crystal & case & theory & remark & result \\
\hline
clean (100)-oriented TiN surface & reaction [C6H6N]* + Cu(dmap)2 → dmap* + [C6H6N]Cu(dmap) (Cu(dmap)2 = bis(1-dimethylamino-2-propoxo)copper) at a full inhibitor layer of aniline (bound by aniline → C6H6N* + ½ H2; 4.5 per nm²), 1.78 nm² cell, gas at 10 Pa & transition-state theory on optB88-vdW//r2SCAN+rVV10 & not checked against measurements; from a constrained structure, not a true saddle; its electronic state is in doubt; with estimated vibrations & log k (base 10, k in s⁻¹) for the surface reaction from the adsorbed state at 250 °C -39.1 \\
amorphous HfO2 with 6.7 OH per nm² & reaction O-H* + Hf(NO3)4 → O-Hf(NO3)3* + HNO3 at a full inhibitor layer of acetic acid (bound by AcOH + OH* → C2H3O2* + H2O; 6.7 per nm²), less one molecule per cell,, 1.19 nm² cell, gas at 10 Pa & transition-state theory on HSE06-D3(BJ)//r2SCAN+rVV10 & not checked against measurements; a surface atom is drawn up, over an unknown barrier; from a constrained structure, not a true saddle; one patch of a glass that a learned potential made; with estimated vibrations & Arrhenius activation energy of the surface reaction starting from the adsorbed state at 250 °C 1.43 eV; log k (base 10, k in s⁻¹) for the surface reaction from the adsorbed state at 250 °C -0.6; log10 of the back-reaction rate constant in s⁻¹ at 250 °C 8.5; log10 of the reactive sticking coefficient at 250 °C -7.4 \\
dried amorphous SiO$_2$ with 1.4 × 10¹⁴ free OH/cm² and strained, exposed surface Si & H2 adsorbed on a full inhibitor layer of aniline (bound by aniline → C6H6N* + H*; 1.4 per nm²), 1.45 nm² cell & transition-state theory on HSE06-D3(BJ)//r2SCAN+rVV10 & r2SCAN+rVV10 missed its lab check on layers' densities and losses; one patch of a glass that a learned potential made; the slab has a lower form & log10 of the rate constant for non-dissociative desorption in s⁻¹ at 450 °C 13.1 \\
bare tungsten(110) & (cyclopentadienyl)tris(dimethylamido)hafnium adsorbed on a full inhibitor layer of ethanethiol (bound by EtSH → C2H5S* + ½ H2; 6.1 per nm²), 1.48 nm² cell & r2SCAN+rVV10 & not checked against measurements & adsorption energy of the intact molecule, negative when bound -0.57 eV \\